First-principles data

Formula	Symmetry	Case	Method	Remark	Result	lab value
orthorhombic SrCu3O4	No. 65	[010] axis strained uniaxially by -1%	r2SCAN meta-GGA	-	a 5.489 Å; lattice parameter b 10.81 Å; lattice parameter c 3.568 Å; mass per unit volume 5.371 g/cm³; mean nearest-neighbor separation 2.009 Å; minimum distance from Sr to its nearest neighbors 2.636 Å	-
CdPbF6	R-3	-	HSE06 hybrid DFT	doubtful: it relaxed to a cell whose proportions differ from the given one's by over 8%	calculated band gap E_g 4.26 eV	-
tetragonal WTi4C5	No. 87	-	PET-OMAD-S (machine-learned potential)	-	second-order elastic constant C44 142.0 GPa; ν_VRH 0.240; longitudinal sound velocity v_l (polycrystalline) 8.275 km/s; shear sound speed (polycrystalline) 4.839 km/s; Debye temperature from elastic wave velocities 744.0 K	-
orthorhombic TiNiGe	No. 62	-	DFT (PBEsol)	without LO-TO splitting	highest phonon wavenumber at q = 0 (without LO–TO splitting) 318 cm⁻¹	-
rhombohedral RhCu5	No. 155	-	DFT (PBEsol)	without LO-TO splitting	highest phonon wavenumber at q = 0 (without LO–TO splitting) 266 cm⁻¹	-
rhombohedral LiScSn2O6	No. 146	[0001] axis strained uniaxially by +2.4%	N12	-	volume per atom 11.5 Å3/atom	-
tetragonal BaInGa3	No. 119	-	HSE06 hybrid DFT	-	volume per atom 24.5 Å3/atom	-
Ta3Au	Cmmm	-	LAK	-	DOS near E_F (about ±0.2 eV) 0.859 states/eV per atom; average Fermi velocity 3.837 10⁵ m/s	-
NbMo2Se2Te4	P3m1	at 3 GPa	r²SCAN+rVV10	-	DOS near E_F (about ±0.2 eV) 0.430 states/eV per atom	-
cubic NbRuCu4	No. 216	-	rSCAN	-	DOS near E_F (about ±0.2 eV) 0.567 states/eV per atom	-
tetragonal Zn5Ag	No. 123	-	HISS	-	lowest zone-centre optic mode frequency (negative when imaginary) 59.97 cm⁻¹	-
tetragonal LiBaTlSb2	No. 119	-	r2SCAN meta-GGA	-	mass per unit volume 6.317 g/cm³; mean nearest-neighbor separation 3.152 Å; a 4.696 Å; average distance from the Tl site to its 8 nearest neighbors 3.168 Å	-
orthorhombic MoNiAl	No. 74	-	HSE06 hybrid DFT	doubtful: it includes the strain energy of another functional's geometry	E_form -0.32 eV per atom	-
trigonal ordered Pb2Hg0.5Zn0.5Te3	No. 156	-	DFT (PBEsol)	-	E_form -0.15 eV per atom	-
trigonal YSc2Ga3N6	No. 164	-	rMS-RPBEl	-	E_form -0.73 eV per atom	-
anhydrite II (calcium sulfate)	-	[100] axis strained uniaxially by +1.6%	r2SCAN meta-GGA	-	lowest zone-centre optic mode frequency (negative when imaginary) 59.52 cm⁻¹; lattice thermal conductivity (κ_xx + κ_yy + κ_zz)/3 at 300 K 5.433 W m-1 K-1; lattice thermal conductivity (κ_xx + κ_yy + κ_zz)/3 at 300 K with one isotope per element 5.488 W m-1 K-1	unstrained CaSO4 (anhydrite, orthorhombic, Cmcm): thermal conductivity = 5.6 W/(m K) (298 K, tensor component k11)